HSE06 gives Te on the Bi site in Sr4BiI5 in C2/m a (+1/0) thermodynamic transition level above the valence band edge of 1.88 eV and a (+1/0) thermodynamic transition level below the conduction band edge of 0.11 eV. r2SCAN with HSE06 band edges gives interstitial Cu in Cs3ZnH5 in I4/mcm a (+1/0) thermodynamic transition level above the valence band edge of 2.86 eV, a (+1/0) thermodynamic transition level below the conduction band edge of 0.85 eV, a (0/-1) thermodynamic transition level above the valence band edge of 3.20 eV and a (0/-1) thermodynamic transition level below the conduction band edge of 0.50 eV.